compound & symmetry & case & functional & remark & result \\
\hline
bare Ti(0001) surface & - & ordered monolayer of the thiol C4H10S (R-SH → RS* + ½ H2, R = butyl), 3.85 molecules/nm², 2 per cell & r2SCAN+rVV10 on rev-vdW-DF2 geometries & not checked against measurements; r2SCAN+rVV10's magnetism here may be an artefact & work function of the uncoated surface 4.62 eV \\
reaction H2* + Cl* → HCl* + H* on Al-terminated RuAl(100) precovered with 5.6 Cl per nm² & - & 1.07 nm² surface supercell & optB88-vdW//rev-vdW-DF2 & the same calculation in rev-vdW-DF2 missed its lab check on clean surfaces' barriers; an adsorbed state may be short-lived; the search may have missed a lower arrangement of the layer & reverse activation barrier from the separately adsorbed products 0.47 eV \\
As on Si's site near the interface of SiO2 on Si0.75Ge0.25(001) strained to Si & - & distance to interface 1 = 1.2 Å, in a-SiO$_2$, O coordination number 4 & HSE06 & one site in one model; includes a wider rearrangement of the stack; the defect moves or rebonds away from this site; this method missed its lab check & effective correlation energy U (charge 0) 0.02 eV \\
interstitial O near the interface of amorphous Al2O3 on amorphous InGaZnO4 & - & 3.0 Å into the amorphous InGaZnO4 from interface 2, bonded to 1 In + 1 O + 1 Zn at charge 0, bonded to 1 Al + 2 In + 1 Zn at charge -2 & r2SCAN & one site in one model; a metastable level in HSE06; the glass itself may hold the carrier; not converged with the cell's size; its depth differs with its charge; the same calculation in HSE06 missed its lab check & transition level above valence band of amorphous InGaZnO4 (0/-1) 0.61 eV \\
homogeneous gas reaction Si(OCH$_3$)$_4$ + OH → Si(OCH$_2$)(OCH$_3$)$_3$ + H$_2$O (abstraction route) & - & - & ωB97M-V//ωB97X-D3(BJ) & this method missed its lab check on activation energies & activation enthalpy at 298 K (from separated reactants, doublet path) -15.4 kJ/mol \\
wurtzite-phase Al$_{0.67}$Sc$_{0.33}$N (0001) layer between two grounded Ti-terminated TiN (111) contacts & - & 8 cation planes thick, ordered alloy with zigzag chains of the rarer cation, rock-salt TiN strained to fit the film, single domain, with Y in place of all the outermost cations at its top interface, polarized toward the top interface & RPBE on r2SCAN+rVV10 geometries & not checked against measurements; the electrode is strained by up to 5.6%; an interface reacted & out-of-plane electric field in the film (negative if it opposes the polarization) 1.6 MV/cm \\
hexagonal lanthana & - & La-site Cr (Cr$_{La}$), total magnetic moment 1 μB for q = +2 and 2 μB for q = +1 & HSE06 & the carrier changes its orbital on the way; the host also self-traps holes; such barriers missed their lab check, and real ones can be far lower & Marcus capture barrier (hole capture at charge +1) 0.00 eV \\
O_i near the SiO$_2$/4H-SiC interface on the polar c-plane faces & - & interface 2, 4H-SiC(000$\bar{1}$) (C face) against a-SiO$_2$, site 3.9 Å into the SiO$_2$, nearest neighbours 2 Si for charge 0 and 2 Si for charge -2 & TASK & one site in one model; shallow levels aren't counted; includes a wider rearrangement of the stack; its rebonding leaves an atom further out short of a bond; the defect moves or rebonds away from this site; its depth differs with its charge & stable charge across the gap of 4H-SiC -2 e \\
gaseous Hf(CF3)(NMe2)3 & - & name: tris(dimethylamido)(trifluoromethyl)hafnium & ωB97X-D3(BJ) & - & zero-point energy 7.053 eV \\
3C-SiC & F-43m & interstitial Si, net spin 1 μB at charge +3 and 2 μB at charge +2 & HSE06 & the spin is unsure; the carrier changes its orbital on the way; depends on the cell's size; from an extrapolated curve; such barriers missed their lab check, and real ones can be far lower & classical capture barrier from the configuration-coordinate curves (electron capture at charge +3) 0.32 eV \\
CF4 adsorbed on Ge(100)-(2×1), with one OH and one H on each dimer, and every OH on the same side of the row & - & coverage 0.78 per nm², intact & r2SCAN+rVV10 & not checked against measurements & adsorption energy (negative if bound) -0.27 eV \\
YCoSi$_2$ & Cmcm, No. 63 & - & TASK & not checked against measurements & ballistic conductance per area (across the (111) plane) 0.689 ×10¹⁵ S/m²; ballistic conductance per area (mean over all planes) 0.589 ×10¹⁵ S/m² \\
amorphous InZnO_x (In/Zn = 1/1) & - & In atom (with a share of the trapped electrons; neighbours O at 2.12, 2.23, 2.36 and 2.39 Å; nearest metal Zn at 2.63 Å; 1.79 Å from the defect) at an O vacancy with one H 4.1 Å away (charge -1; as H on metal; the missing O was bonded to 2 In and 2 Zn; the metals nearest to the vacant site are Zn at 1.6 Å, In at 1.8 Å, In at 2.5 Å, In at 3.1 Å and Zn at 3.3 Å) & r2SCAN & not checked against measurements; a learned potential made the glass; metals trap two of the electrons, and in HSE06 such forms are almost never as stable as charge +1; without the cell's charged background, about 0.2 eV higher per unit of positive charge; with the core hole its sign may differ & initial-state In 1s binding-energy shift (relative to its element's mean in the defect-free film) 0.48 eV; initial-state In 1s binding-energy shift (relative to the same atom without the defect) 0.35 eV \\
amorphous In-Ga-Zn oxide (In:Ga:Zn = 5:1:3) & - & O atom (bonded to 1 In, 1 Ga and 2 Zn; 2.78 Å from the defect) at an O vacancy holding two H (charge +2; as one H on metal and a hydroxyl; the missing O was bonded to 2 In, 1 Ga and 1 Zn; nearest metals In at 2.2 Å, Zn at 2.2 Å, In at 2.3 Å, Ga at 2.3 Å and In at 3.4 Å) & LAK on r2SCAN geometries & such values missed their lab check; a learned potential made the glass & quadrupole coupling C_Q of ¹⁷O -2.05 MHz \\
rutile stannic oxide & - & Sn-site Ga (Ga$_{Sn}$), charge state +1 & PBEsol & - & distance from Ga to O (the 5th nearest O) 2.06 Å; stretching force constant between Ga and O (the 5th nearest O) 1.4 eV/Å²; distance from Ga to O (the 6th nearest O) 2.32 Å; stretching force constant between Ga and O (the 6th nearest O) 0.6 eV/Å² \\
amorphous InGaO_x (In/Ga = 3/1) & - & In atom (bonded to 5 O; to 7 O without the defect; 2.69 Å from the defect) at an O vacancy (charge +2; the missing O was bonded to 4 In; nearest metals In at 2.2 Å, In at 2.4 Å, In at 2.7 Å, In at 2.7 Å and In at 3.3 Å) & HSE06 on r2SCAN geometries & such values missed their lab check, which had only other elements; a learned potential made the glass; includes a lasting rearrangement of the glass & quadrupole coupling C_Q of ¹¹⁵In 161 MHz \\
bare amorphous Al2O3 & - & ligand transfer O* + COCl2 → O-COCl* + Cl*, which hands Cl to a top Al atom (originally bonded to 3 O), 1.11 nm² cell & transition-state theory on r2SCAN+rVV10 & not checked against measurements; a higher saddle may lie on the way; one patch of a glass that a learned potential made; the ligand ends on another atom; the saddle covers only a later part of the step & log10 of the rate constant of crossing the barrier in s⁻¹ (from the adsorbed state, 150 °C) 6.6; log10 of the rate constant of crossing the barrier in s⁻¹ (from the adsorbed state, 250 °C) 7.8; log10 of the rate constant of crossing the barrier in s⁻¹ (from the adsorbed state, 350 °C) 8.6 \\
Sr,Nb-codoped polar orthorhombic HfO$_2$ (Pca2₁) with 6.25% Sr and 12.5% Nb on the cation sites & - & zero external stress, single Hf$_{26}$Nb$_4$Sr$_2$O$_{64}$ SQS cell, concerted ferroelectric switching by O migration across the cation layers via Pbcm & r2SCAN+rVV10 & not checked against measurements & switching barrier 147.0 meV per formula unit; energy of the reversed state relative to the start, with the dopants left in place 0.4 meV per formula unit; spontaneous polarization (half the charge switched along c) 72.1 μC/cm² \\
a P vacancy with added O near the interface of Al2O3 on In-terminated InP(001) & - & 2.0 Å into the InP from interface 1, the upper cation-terminated (001) face of InP against Al2O3 & TASK & one site in one model; shallow levels aren't counted; includes a wider rearrangement of the stack & stable charge with the Fermi level at the VBM of InP 1 e; stable charge with the Fermi level at the CBM of InP -1 e \\
GaN (gallium(III) nitride) & - & Ga-site K (K$_{Ga}$), charge +1, spin 3/2, about Cs symmetry, nucleus: Ga with 4 N at 1.92 to 1.94 Å, 1.94 Å from the atom with the most spin, mean of 4 alike & DD-PBE0 on HSE06 geometries & a state with opposed spins is lower; the ground state is unsure; the isotropic part lacks core polarization & isotropic ⁶⁹Ga hyperfine coupling a -30.4 MHz; axial ⁶⁹Ga hyperfine coupling b (A∥ = a + 2b) 0.43 MHz \\
gas-phase dissociative electron attachment e⁻ + Te(NEtMe)2 → Te(NEtMe)⁻ + NEtMe & - & - & B2GP-PLYP-D3(BJ)//ωB97X-D3(BJ) & not checked against measurements & thermochemical threshold energy at 0 K 0.15 eV \\
α-cristobalite SiO2(101) with 4.9 single silanols per nm² & - & surface O atom (bonded to H and Si, and to Al of the adsorbate; level with the adsorbate-free surface's top heavy atom) beside intact adsorbed Al(OEt)3, coverage 0.61 per nm² & HSE06 ΔSCF on r2SCAN+rVV10 geometries & its lab check passed, but had no case like this & core-level O 1s binding energy (from the vacuum level of the adsorbate-free surface, calibrated to one measured line) 539.93 eV; core-level O 1s binding-energy shift (relative to the substrate's own line) 1.98 eV \\
CH* on NbSi$_2$(10$\bar{1}$2) (Si-terminated) with 3.9 Cl per nm² pre-adsorbed & - & 1.53 nm² surface supercell & optB88-vdW//rev-vdW-DF2 & the same calculation in rev-vdW-DF2 missed its lab check on clean surfaces & formation energy (against CH4(g) and H2(g)) 0.54 eV; change in adsorption energy from the clean surface (positive if weaker) -0.18 eV \\
MgZnSe2 & P-4m2 & Ta on Zn's site, an ordered alloy & DD-RSH-CAM & spin-orbit coupling matters here, and is left out; less sure for a partly filled d or f shell; a charge may not be stable & transition level above valence band (0/-1) 3.67 eV; transition level below conduction band (0/-1) 0.08 eV \\
InAlP2 (P-4m2) with Te on 1.56% of the P sites (3.4×10²⁰ cm⁻³) & - & ordered alloy, periodic array of neutral dopants, at the undoped r2SCAN lattice, no spin-orbit coupling & LAK on r2SCAN geometries & not checked against measurements & band velocity relative to the undoped band's (corrected for the array's band folding, at the Fermi surface) 0.99; spectral weight kept by the unfolded band (at the Fermi surface) 94 %; share of the band on Te (at the Fermi surface) 1.6 %; share of the band on the replaced atom before doping (at the Fermi surface) 0.6 % \\
Ru(0001), with a quarter layer of O in hcp hollows (2×2) & - & band of the Ru-O stretch of O bonded to Ru and W (one mode per cell) at the reacting site after the step WF6 → WF5* + F*, 1.0 nm² supercell & rev-vdW-DF2 & the product may have lower forms & mean length of the stretching bonds 2.035 Å \\
HfZrO4 & Pc & F on O's site next to interstitial H, on the O site with 1 Hf + 2 Zr neighbours at a mean 2.11 Å, net spin 0 μB at charge +2 and 1 μB at charge +1 & r2SCAN & one charge is never the lowest (negative U); the pair isn't bound at some charges; from an extrapolated curve; such values missed their lab check & relaxation energy (charge +1, from the geometry of charge +2) 0.43 eV; Huang Rhys factor (charge +1, from the geometry of charge +2) 8.9 \\
β-gallium(III) oxide & - & defect pair of Ga-site Hf and a vacant Ga site (Hf$_{Ga}$–Va$_{Ga}$), 4-fold O-coordinated Ga site (mean distance 1.84 Å) and 4-fold O-coordinated Ga site (mean distance 1.84 Å), total magnetic moment 1 μB for q = +1 and 2 μB for q = 0, metastable configuration for q = +1 & DD-r2SCAN & it has rearranged away from the named sites; one charge is never the lowest (negative U); may be a broken-symmetry spin state; its two charges lie on unlike sites & transition level above valence band (+1/0) 1.03 eV; transition level below conduction band (+1/0) 4.51 eV \\
amorphous InGaO_x (In/Ga = 1/1) & - & O atom (bonded to 3 In and 1 Ga at 1.84 to 2.32 Å), sample 6, generated by quenching, no defect introduced & LAK on r2SCAN geometries & such values missed their lab check; a learned potential made the glass & quadrupole coupling C_Q of ¹⁷O 2.51 MHz \\
AuSn & P6$_3$/mmc, No. 194 & NiAs-type, (0001)[1$\bar{1}$00] shear, other stress components relaxed & PBEsol & not checked against measurements & engineering shear strain at the peak stress 14 % \\
AlN (aluminum nitride) & - & defect pair of Al-site Ca and a vacant N site (Ca$_{Al}$–Va$_{N}$), total magnetic moment 1 μB for q = -1 and 0 μB for q = -2 & HSE06 & such barriers missed their lab check, and real ones can be far lower & classical capture barrier from the configuration-coordinate curves (electron capture at charge -1) 0.04 eV; Marcus capture barrier (electron capture at charge -1) 0.04 eV \\
clean GaSb(110) & - & etch step *GaF + HF(g) → *GaF-F + H (on 1 Sb), where F is shared with Ga (HF splitting its H-F bond; once the site has reacted with 1 HF), 1.58 nm² supercell & transition-state theory on HSE06-D3(BJ)//r2SCAN+rVV10 & not checked against measurements & log10 of the rate of crossing the barrier in s⁻¹ (from the gas at 1 Torr, per free site, 250 °C) 2.8; log10 of the rate of crossing the barrier in s⁻¹ (from the gas at 1 Torr, per free site, 600 °C) 2.8; log10 of the rate constant of crossing the barrier in s⁻¹ (from the adsorbed state, 25 °C) 2.1; log10 of the rate constant of crossing the barrier in s⁻¹ (from the adsorbed state, 250 °C) 6.7; log10 of the rate constant of crossing the barrier in s⁻¹ (from the adsorbed state, 600 °C) 9.2 \\